MgCd2Zn3S6 in Cm, neutral antisite Zn on the Cd sublattice (Zn_Cd) (site 1 of 2), supercell of 36 atoms by r2SCAN meta-GGA -> mean radial shift ⟨Δr⟩ of the defect's first neighbours (negative if inward) -0.161 Å, largest displacement of a host atom 0.167 Å